Calculated properties

| Compound | Symmetry | Method | Atomic volume [A^3/atom] |
|---|---|---|---|
| Sr2ZrTiO6 | Fm-3m | GGA-PBE | 13.3 |